Calculated properties

Within MACE-MPA-0 (machine-learned potential), Ti₂AlAg [P4/mmm, #123] is found to have an isotropic shear modulus μ (Hill approximation) of 47.64 GPa, a VRH-averaged elastic modulus E of 125.8 GPa, a stiffness matrix element C11 of 143.8 GPa, a stiffness matrix element C12 of 97.62 GPa, a stiffness matrix element C13 of 101.6 GPa and a stiffness matrix element C33 of 161.4 GPa.
Within N12, Zr₂Co [I4/mmm, #139] is found to have a N(E) within ~0.2 eV of EF of 1.141 states/eV per atom, an average band velocity magnitude at EF of 2.826 10⁵ m/s, a spin polarization near the Fermi level of -11.95 %, an isotropic shear modulus μ (Hill approximation) of 38.72 GPa, a VRH-averaged elastic modulus E of 105.3 GPa and a stiffness matrix element C11 of 222.7 GPa.